DFT results

Calculations on Li2CoNiO4 in No. 119 with r2SCAN meta-GGA (remark: doubtful: it includes the strain energy of another functional's geometry) yield an energy difference with respect to the Imma (form 1) structure of 107.6 meV/atom.

With MACE-MPA-0 (machine-learned potential), we obtain for IGZO in No. 160 an energy difference with respect to the Imma (form 1) structure of -24.09 meV/atom.